Simulation summary

MACE-MPA-0 (machine-learned potential) run on ScIn₃GaN₅ in Imm2 finished: lowest optical phonon at the zone centre (negative if imaginary) = 72.26 cm⁻¹
PET-OMat-S (machine-learned potential) run on Mn₂Fe₂Co in Fmmm finished: lowest optical phonon at the zone centre (negative if imaginary) = 83.36 cm⁻¹